Computed values

crystal  space group  theory  result
MgInIO6  P-31c  r²SCAN  effective mass of electrons in the (001) plane 0.37 m_0; c-axis electron effective mass 0.40 m_0
Ce2Hf2O5Se2  I4/mmm  r²SCAN  effective mass of electrons in the (001) plane 0.84 m_0
SrCu3O4  Cmmm  r²SCAN  electron effective mass along [100] 0.39 m_0; electron effective mass along [010] 3.8 m_0
Ba3BiP  Pnma  r2SCAN+rVV10  electron effective mass along [100] 0.20 m_0; c-axis electron effective mass 0.23 m_0; electron effective mass along [010] 0.29 m_0
C10H12Br10S8  P-1  r2SCAN+rVV10  electron effective mass at 24° from the c axis 0.35 m_0; electron effective mass me* at 23° from a 47 m_0
C11H10F2O2  P-1  r2SCAN+rVV10  me* at 24° from the (100) plane normal 3.6 m_0; conduction-band effective mass at 10° from [110] 6.2 m_0
Li2ScBr5  Cm  r2SCAN+rVV10  conduction-band effective mass at 11° from [10−1] 3.5 m_0; conduction-band effective mass at 20° from [101] 5.5 m_0; electron effective mass along [010] 20 m_0
KTlNiF6  P-31c  r2SCAN+U  effective mass of electrons in the (001) plane 0.85 m_0; c-axis electron effective mass 1.3 m_0